First-principles data

formula, space group, system, theory, remark, result
calcium nickel germanide (CaNi4Ge6), I-42m, -, DFT (PBEsol), -, elastic stiffness constant C33 199.7 GPa; elastic stiffness constant C44 50.34 GPa; Poisson's ratio νH in the Hill approximation 0.330; polycrystalline longitudinal sound velocity 5.007 km s⁻¹; S-wave velocity of the polycrystalline material 2.524 km s⁻¹; Debye temperature from elastic constants 338.4 K
SnZnSSe, R3m, "sheet, 3 layers", rSCAN, doubtful, valence band maximum below the vacuum level 5.07 eV
silver tantalum sulfide (AgTaS3), Cmcm, "Au_Ag center, on 1 of 6 sublattice sites", r²SCAN+SOC, doubtful: it includes the strain energy of another functional's geometry, substitution energy 0.35 eV
ordered Ag2HgSi0.5Ge0.5S4, Pm, -, r2SCAN meta-GGA, -, formation energy -0.36 eV atom⁻¹
Ti5Mo, P-1, -, HSE06 hybrid DFT, -, density of electronic states g(E) within roughly 0.4 eV on either side of the Fermi level 0.807 states/eV per atom
hafnium platinum germanide (Hf2PtGe2), C2/m, "Fe_Pt center, with 16.7% iron", rev-vdW-DF2, -, density of electronic states g(E) within roughly 0.4 eV on either side of the Fermi level 0.426 states/eV per atom
InGaAsSb, P2221, "(110) surface, 13.0 Å film", HSE06 hybrid DFT, -, E_vac − E_CBM 3.90 eV
AuZn2Ga, -, "(110) film, about 7 Å thick, with Ag for the outermost Au", rMS-RPBEl, -, electron work function 4.30 eV
Ti2N2S, P63/mmc, "Sb_S center, on 1 of 6 sublattice sites", r2SCAN meta-GGA, -, unit-cell edge length a 3.397 Å; unit-cell parameter c 12.49 Å; average distance from the impurity site to the 12 nearest atoms 2.955 Å; relative change in volume per atom 3.428 %
copper indium titanium selenide (Cu3InTiSe4), P-43m, -, M06-SX, -, average electron effective mass 1.36 mₑ
intermetallic Pt5Zn2Al, Pbam, -, DFT (PBEsol), -, formation energy -0.62 eV atom⁻¹
scandium rhodium arsenide (Sc6RhAs2), P-62m, -, DFT (PBEsol), -, calculated band gap 0.00 eV
BaAg2SiSe2Te2, C2, "Cl substituting for Se, 1 in 8", r2SCAN meta-GGA, -, unit-cell edge length a 10.11 Å; unit-cell parameter b 8.502 Å; unit-cell parameter c 7.375 Å; mean nearest-neighbor distance dNN of the dopant site 2.212 Å; relative change in volume per atom -0.208 %
intermetallic La6Ag5Al(010) surface, Cmmm, d_slab = 8.0 Å, DFT (PBEsol), -, density of electronic states g(E) within roughly 0.2 eV on either side of the Fermi level 1.058 states/eV per atom
intermetallic YCoAl2, -, "(001) film, roughly 14 angstroms thick", BEEF-vdW, -, electron work function 4.17 eV
ScAlInTe4, Imma, -, BEEF-vdW, doubtful: it includes the strain energy of another functional's geometry, formation energy -0.57 eV atom⁻¹